Simulation summary

Q: What does MACE-MPA-0 (machine-learned potential) give for Al1 Ir1 Mn1 Ta1 (space group F-43m, #216) (uniaxial strain ε = +1.5% along [111])?
A: The average volume per atom is 14.3 Å^3/atom.

Task: estimate the B1WC result for Ca1 Pd1 Te1 (space group F-43m, #216).
Answer: average volume per atom 23.7 Å^3/atom